Calculated properties

With r2SCAN, we obtain for LaBSe3 (space group Pna21) a maximum thickness-shear electromechanical coupling coefficient k² of 2.4 %, a largest thin-film piezoelectric coefficient e31,f of 0.32 C/m² and a maximum thin-film energy harvesting figure of merit of 0.83 GPa.
With r2SCAN+rVV10, we obtain for PrRb2Cl5 (space group Pnma) a phonon free energy at 50 K of 23 meV per atom, a phonon free energy at 100 K of 17 meV per atom, a phonon free energy at 200 K of -9 meV per atom, a phonon free energy at 298 K of -46 meV per atom, a phonon free energy at 600 K of -202 meV per atom and a phonon free energy at 1000 K of -470 meV per atom.